Within WC, B20 CrGe is found to have a net magnetization of 0.37 Bohr magnetons per atom. Within r2SCAN, Rb5AuO2Se (P4/mmm) is found to have a single-crystal elastic constant C33 of 61.65 GPa, a single-crystal elastic constant C44 of 6.99 GPa, a VRH Poisson's ratio of 0.307, a longitudinal wave velocity of the polycrystalline aggregate of 3.030 km s⁻¹, an aggregate shear-wave velocity V_S of 1.600 km s⁻¹ and a Debye temperature Θ_D from the average sound velocity of 166.9 K. Within r2SCAN, Ca2 Co1 Ni3 (C2/m) (+3.6% uniaxial deformation along [010]) is found to have a volume of 15.6 A^3/atom. Within WC, Ag1 Au1 Ga2 La1 (P4/nmm) (in the LaRhAuGa2 lattice) is found to have a computed bandgap of 0.00 eV. Cu1 Pt1 Zr4 (I422) ((100) in-plane biaxial strain of +2%) was studied in r2SCAN, where its computed bandgap equals 0.00 eV. Al1 Ga4 P5 (R3m) ((0001) in-plane biaxial strain of +1.6%) was studied in PBEsol, where its computed lowest direct bandgap equals 1.354 eV. C16H22O8 (P-1) (at 1 GPa) was studied in GAM, where its computed lowest direct bandgap equals 2.677 eV. PrFeSiGe (Amm2) (-3% uniaxial strain along [001], other dimensions held) was studied in r2SCAN (remark: doubtful), where its D(E) averaged from about 0.2 eV below to about 0.2 eV above E_F equals 0.711 states/eV per atom, its spin polarization around the Fermi energy equals 29.90 % and its maximum atom-resolved spin moment equals 1.936 Bohr magnetons. Ag3 F7 Fe1 (Cmmm) (+5.4% [100]/[001] shear strain) was studied in PBEsol, where its net magnetization equals 0.36 Bohr magnetons per atom. Ba1 Br2 H4 O2 (C2/m) (in the SrH4O2Br2 lattice) was studied in HSE06, where its computed bandgap equals 6.30 eV. Se1 Sr4 Te3 (Cmmm) (uniaxial ε_[100] = +2.4%, ε_⊥ = 0) was studied in PET-MAD-S 1.6 (machine-learned potential), where its total energy per atom referenced to zero strain equals 4.117 meV/atom and its σ_uniaxial (tensile > 0) equals 1.506 GPa. Co1 Mo1 Ru6 (Cmm2) (+0.8% uniaxial deformation along [010]) was studied in r2SCAN, where its volume equals 13.5 A^3/atom. Ce1 Mg1 Zn1 (P6_3/mmc) was studied in PBEsol+SOC, where its D(E) averaged from about 0.2 eV below to about 0.2 eV above E_F equals 2.307 states/eV per atom, its maximum atom-resolved spin moment equals 0.651 Bohr magnetons and its largest absolute orbital contribution to an atom's magnetic moment equals 0.320 Bohr magnetons. Lu2Sn2O7 (Fd-3m) (at 4 GPa) was studied in r2SCAN, where its computed lowest direct bandgap equals 3.572 eV. C6Br6 (P21/c) (-0.75% biaxial strain in the (100) plane) was studied in N12, where its computed bandgap equals 2.47 eV. Within MACE-MPA-0 (machine-learned potential), Ru2Co2Ni5 (C2/m) is found to have a bulk modulus of 220 GPa. Within PBEsol, Au1 Ge1 Sb1 (F-43m) is found to have a D(E) averaged from about 0.2 eV below to about 0.2 eV above E_F of 0.271 states/eV per atom, a mean Fermi speed of 7.774 10⁵ m/s, a polycrystalline shear modulus in the Voigt-Reuss-Hill approximation of 20.47 GPa, an E_Hill of 57.09 GPa, a single-crystal elastic constant C11 of 127.6 GPa and a single-crystal elastic constant C12 of 71.80 GPa. Mg3 Mn1 O4 (Cmmm) was studied in r2SCAN, where its volume equals 9.7 A^3/atom. Within LDA, Co6 Mo1 Ti1 (P-6m2) (at 8 GPa) is found to have a computed bandgap of 0.00 eV. Within r2SCAN, Hf3Cr2In3 (Immm) (spins ferromagnetic) is found to have a D(E) averaged from about 0.4 eV below to about 0.4 eV above E_F of 0.647 states/eV per atom, a spin polarization around the Fermi energy of -33.25 % and a maximum atom-resolved spin moment of 2.662 Bohr magnetons. Within PBEsol+DMFT, Co3 Ni2 Ru1 Si4 (Pmm2) is found to have a largest local d moment surviving at long times in the paramagnet of 0.154 Bohr magnetons, a largest unscreened (instantaneous) d-shell local moment of 1.425 Bohr magnetons and a quasiparticle mass enhancement of 1.305. TaPCl (Cm) was studied in HSE06+D3(BJ), where its D(E) averaged from about 0.2 eV below to about 0.2 eV above E_F equals 0.163 states/eV per atom. Within r2SCAN+D3(BJ), C4H10N12O8 (C2/c) (at 3 GPa) (remark: doubtful: the k-points may have missed a band edge, or a crossing of bands) is found to have a hole conductivity effective mass (directional harmonic mean) of 2.064 m_e. Within r2SCAN, Ge3 Hf4 Si5 (Cm) is found to have a ΔE_f of -0.51 eV atom⁻¹.